Calculated properties

* rhombohedral Bi$_2$MgTiO$_6$ (bismuth magnesium titanate) (R3, no. 146): HSE atomic volume 12.6 A^3/atom
* rhombohedral Co$_2$Fe$_7$Lu$_3$ (R$\bar{3}$m, no. 166), (11$\bar{2}$0) facet: r²SCAN surface energy 2.01 J/m²
* Ni3CdN (Pm-3m): r²SCAN theoretical density 9.04 g/cm^3, energy relative to competing phases -84 meV atom⁻¹, cohesion energy 4.04 eV per atom, electronic density of states at the Fermi level N(E$_F$) 0.50 per eV per atom
* CaIn2O4 (Pnma): the study of doping limits (r2SCAN, against HSE06's band edges) p-type dopability limit above the valence band edge 0.95 eV, n-type doping limit below the conduction band minimum -0.18 eV